Computed values

hybrid DFT (HSE06) gives BaGaSiH (P-3m1) a calculated bandgap of 0.37 eV.
hybrid DFT (HSE06) predicts that RbAu2Br6Cl (Cc) has a calculated bandgap of 1.62 eV.
hybrid DFT (HSE06) predicts that SrAgSeF (P4/nmm) has a calculated bandgap of 2.12 eV.
hybrid DFT (HSE06) predicts that rubidium superoxide (RbO2) (I4/mmm) has a calculated bandgap of 0.00 eV.